Within MACE-MPA-0 (machine-learned potential), Ba2CuNRu (P4/mmm) is found to have a wavenumber of the lowest-lying optical phonon at the Brillouin zone centre (negative if imaginary) of 24.60 cm⁻¹.
Cd2Mg2STe3 (Cm) was studied in r²SCAN, where its wavenumber of the lowest-lying optical phonon at the Brillouin zone centre (negative if imaginary) equals 34.15 cm⁻¹, its mean clamped-ion dielectric constant equals 5.768 and its directionally averaged long-wavelength refractive index equals 2.402.
Within optB88-vdW, alpha-GeTe (R3m) is found to have a wavenumber of the lowest-lying optical phonon at the Brillouin zone centre (negative if imaginary) of 97.67 cm⁻¹.
Within r²SCAN, CrMoTa4Ti4 (P-1) (-3.6% equibiaxial strain in (001)) is found to have a wavenumber of the lowest-lying optical phonon at the Brillouin zone centre (negative if imaginary) of 80.73 cm⁻¹.
Ge3Pd3Ti2V (Amm2) was studied in PET-OMAD-S (machine-learned potential) (remark: not the ground state), where its wavenumber of the lowest-lying optical phonon at the Brillouin zone centre (negative if imaginary) equals 90.93 cm⁻¹.
Within rVV10, BrCl3Zn2 (Pmm2) is found to have a wavenumber of the lowest-lying optical phonon at the Brillouin zone centre (negative if imaginary) of 37.04 cm⁻¹.
Within rVV10, P2S3 (Pnma) is found to have a wavenumber of the lowest-lying optical phonon at the Brillouin zone centre (negative if imaginary) of -109.4 cm⁻¹.
Sc2SiGeSe6 (R3) (-1.5% biaxial strain in the (0001) plane) was studied in HSE06+D3(BJ), where its wavenumber of the lowest-lying optical phonon at the Brillouin zone centre (negative if imaginary) equals 84.62 cm⁻¹.
Within r²SCAN, F6K2MgZn (Fm-3m) (fixed MgZnTl2F6 cell) is found to have a wavenumber of the lowest-lying optical phonon at the Brillouin zone centre (negative if imaginary) of 84.66 cm⁻¹, a mean clamped-ion dielectric constant of 2.099, a directionally averaged long-wavelength refractive index of 1.449 and a ne − no of 0.000.
K2SnF6 (P-31m) was studied in GGA-PBEsol, where its wavenumber of the lowest-lying optical phonon at the Brillouin zone centre (negative if imaginary) equals -31.01 cm⁻¹, its mean clamped-ion dielectric constant equals 1.988, its directionally averaged long-wavelength refractive index equals 1.410 and its ne − no equals -0.004.
LiIrO2 (R-3m) was studied in r²SCAN, where its wavenumber of the lowest-lying optical phonon at the Brillouin zone centre (negative if imaginary) equals 13.13 cm⁻¹, its mean clamped-ion dielectric constant equals 5.854, its directionally averaged long-wavelength refractive index equals 2.420 and its ne − no equals -0.693.
IrPd (P4/mmm) was studied in vdW-DF, where its wavenumber of the lowest-lying optical phonon at the Brillouin zone centre (negative if imaginary) equals 133.4 cm⁻¹.
Within MACE-MPA-0 (machine-learned potential), Co3Mo2Pt (P-6m2) is found to have a wavenumber of the lowest-lying optical phonon at the Brillouin zone centre (negative if imaginary) of 48.69 cm⁻¹.
Within HSE, B2 MnPd (Pm-3m) (+5.4% [110]/[001] shear strain) (remark: not the ground state) is found to have a wavenumber of the lowest-lying optical phonon at the Brillouin zone centre (negative if imaginary) of 175.3 cm⁻¹.
Within GGA-PBEsol, CdCu2O2Se2Sr2 (I4/mmm) is found to have a wavenumber of the lowest-lying optical phonon at the Brillouin zone centre (negative if imaginary) of -45.25 cm⁻¹.
Ga2HgSe4 (P-42m) was studied in PET-OMAD-S+D3(BJ) (machine-learned potential), where its wavenumber of the lowest-lying optical phonon at the Brillouin zone centre (negative if imaginary) equals 44.96 cm⁻¹.
Na3HgF6 (R3) (at 16 GPa) was studied in PET-MAD-S 1.6 (machine-learned potential), where its wavenumber of the lowest-lying optical phonon at the Brillouin zone centre (negative if imaginary) equals 97.25 cm⁻¹.
In3NiPd2 (P-3m1) was studied in SevenNet-0 (machine-learned potential), where its wavenumber of the lowest-lying optical phonon at the Brillouin zone centre (negative if imaginary) equals 36.61 cm⁻¹.
CuOSc2 (R3m) was studied in r²SCAN, where its wavenumber of the lowest-lying optical phonon at the Brillouin zone centre (negative if imaginary) equals 145.8 cm⁻¹.
Within GAM, AlAs3Ga3Sb (R3m) (+1.2% [0001]/[1-100] shear strain) is found to have a wavenumber of the lowest-lying optical phonon at the Brillouin zone centre (negative if imaginary) of 42.45 cm⁻¹.
Within GGA-PBEsol, monoclinic Ba2BiO6Sb (ε_[100] = +1%, uniaxial) is found to have a wavenumber of the lowest-lying optical phonon at the Brillouin zone centre (negative if imaginary) of 41.33 cm⁻¹, a mean clamped-ion dielectric constant of 5.529 and a directionally averaged long-wavelength refractive index of 2.351.
GaNiTa (I4mm) was studied in GGA-PBEsol, where its wavenumber of the lowest-lying optical phonon at the Brillouin zone centre (negative if imaginary) equals 140.5 cm⁻¹, its 300 K lattice-scattering resistivity in the basal plane equals 16.88 μΩ-cm, its e-ph resistivity at 300 K (I ∥ c) equals 13.41 μΩ-cm, its λep equals 0.336 and its mean free path of electrons at 300 K equals 8.488 nm.
CaO7Ti2Zr (C2) was studied in r²SCAN, where its wavenumber of the lowest-lying optical phonon at the Brillouin zone centre (negative if imaginary) equals 80.22 cm⁻¹, its mean clamped-ion dielectric constant equals 4.085 and its directionally averaged long-wavelength refractive index equals 2.021.
MgHg3RhNi (C2/m) (at 12 GPa) was studied in HSE, where its wavenumber of the lowest-lying optical phonon at the Brillouin zone centre (negative if imaginary) equals -26.92 cm⁻¹.